First-principles data

GFN1-xTB (tight binding) run on SnSi₈C in Cm finished: elastic Debye temperature = 456.1 K
DFT (r2SCAN) run on La₂RhCo₃As₄ in P4̄m2 finished: bulk modulus = 131 GPa
DFT (r2SCAN) run on GaAl₂P₂Sb in I4̄m2, (1 0 0) slab, 10.0-Å-thick slab finished: mean distance to the nearest neighbour = 2.403 Å, distance between the film's outermost nuclei = 8.967 Å, shortest distance between two atoms = 2.327 Å
DFT (r2SCAN) run on Ca₃Ir₄Ge₄ in I4̄3m, neutral interstitial boron atom, supercell of 33 atoms finished: density of states within about 0.4 eV of the Fermi level = 0.317 states/eV per atom